DFT results

## B<sub>4</sub>Th (space group P4/mbm), (211) facet
r2SCAN meta-GGA results
work function φ: 3.79 eV

## Cu3Au-type Ir<sub>3</sub>Pa, (111) facet
r2SCAN meta-GGA results
work function φ: 4.35 eV

## ZnFeGe2O6 (space group C2/c), (110) surface
r2SCAN meta-GGA results
work function φ: 4.63 eV

## Au<sub>2</sub>Sc<sub>2</sub>Sn (space group P4/mbm), (210) facet
r2SCAN meta-GGA results
work function φ: 4.32 eV

## Ga<sub>2</sub>HfRu<sub>3</sub> (space group P-3m1), (01-12) facet
r2SCAN meta-GGA results
work function φ: 4.54 eV

## BaPdP2O7 (space group Pnma), (001) surface
r2SCAN meta-GGA results
work function φ: 6.02 eV

## BaCu<sub>9</sub>Ge<sub>4</sub> (space group I4/mcm), (001) facet
r2SCAN meta-GGA results
work function φ: 2.91 eV

## ZrMo2Al4 (space group I4/mmm), (101) surface
r2SCAN meta-GGA results
work function φ: 4.57 eV

## GeLa (space group Cmcm), (010) facet
r2SCAN+rVV10 results
work function φ: 2.18 eV

## TiPtAl (space group P63/mmc), (10-12) surface
r2SCAN meta-GGA results
work function φ: 4.35 eV

## S<sub>3</sub>Th<sub>2</sub> (space group Pnma), (101) facet
r2SCAN meta-GGA results
work function φ: 3.77 eV

## Ni20AlB14 (space group Fm-3m), (311) surface, no spin
r2SCAN meta-GGA results
work function φ: 5.23 eV

## PaOs (space group Pm-3m), (110) surface
r2SCAN meta-GGA results
work function φ: 3.16 eV

## Ca4Mg3 (space group I4/mmm), (107) surface
r2SCAN meta-GGA results
work function φ: 3.18 eV

## Mn<sub>2</sub>Pt<sub>5</sub>Zn (space group Pbam), (010) facet
r2SCAN meta-GGA results
work function φ: 4.67 eV

## NbSiTi<sub>2</sub> (space group Cmcm), (130) facet
r2SCAN meta-GGA results
work function φ: 4.32 eV

## Hf5Al2C3 (space group R-3m), (01-12) surface
r2SCAN meta-GGA results
work function φ: 3.79 eV

## Ta7Mo5 (space group P4/mmm), (106) surface
r2SCAN meta-GGA results
work function φ: 4.72 eV

## Bi<sub>3</sub>In<sub>4</sub>Pb (space group I4/mcm), (310) facet
r2SCAN+rVV10 results
work function φ: 4.20 eV

## SnZn<sub>2</sub>Zr (space group P4/mmm), (110) facet
r2SCAN meta-GGA results
work function φ: 3.98 eV

## ZrGa3 (space group Pm-3m), (111) surface
r2SCAN+rVV10 results
work function φ: 4.32 eV

## In<sub>2</sub>La (space group Imma), (011) facet
r2SCAN meta-GGA results
work function φ: 3.54 eV

## SnTa<sub>2</sub> (space group I4/mmm), (110) facet
r2SCAN meta-GGA results
work function φ: 4.43 eV

## C<sub>16</sub>Ta<sub>8</sub>Ti<sub>7</sub>W (space group P-1), (03-2) facet
r2SCAN meta-GGA results
work function φ: 3.62 eV